First-principles data

We ran r2SCAN meta-GGA on tetragonal Co6GaGe in P4/mmm and found that its ΔHf is -0.1 eV/atom.